First-principles data

- LiHgCdInS4 in P-1, No. 2: HSE06+D3 E_form -0.72 eV atom⁻¹
- ScZr3C3N in P4/mmm, No. 123: r2SCAN meta-GGA ρ_calc 6.02 g/cm3, cohesive energy per atom 7.35 eV atom⁻¹, Fermi-level density of states 0.096 per eV per atom
- Mn3Pd6Pb in P4/mmm, (001) surface: r2SCAN meta-GGA (remark: on the Pd side of (001), next to Pd) r2SCAN activation energy for dissociation of adsorbed H2S 0.13 eV, r2SCAN transition-state energy for H2S dissociation -0.41 eV
- NaCrV4O12 in P-1, No. 2: r2SCAN+U calculated minimum vertical gap between the valence and conduction bands 2.11 eV
- MnPd5Cd2 in C2/m, No. 12: r2SCAN meta-GGA magnetization M 0.57 Bohr magnetons per atom
- PtBr2F2 in C2/c, No. 15: G0W0 from r2SCAN bandgap calculated with G0W0 3.12 eV
- Na2ZrSnS4 in P2/c, No. 13: DD-r2SCANH with spin-orbit coupling calculated bandgap 1.69 eV
- Mg6CdBi in P-6m2, (0001) surface: learned potential, on a structure that it relaxed and DFT didn't E_ads(Cl) from an ML potential on its own relaxed geometry without DFT relaxation -1.06 eV, E_ads of OH (MLIP energy and geometry, no DFT relaxation) -1.59 eV, E_ads(Cl) − E_ads(OH) (ML potential energies and geometry, not DFT-relaxed) 0.52 eV